First-principles data

Task: estimate the PBE result for tetragonal CsGaF₄ in I-4m2, No. 119.
Answer: single-crystal elastic constant C13 7.13 GPa, single-crystal elastic constant C33 16.08 GPa, single-crystal elastic constant C44 3.12 GPa, Poisson's ratio (Hill) 0.344, isotropic aggregate VP 2.230 km/s and polycrystalline transverse sound velocity 1.088 km/s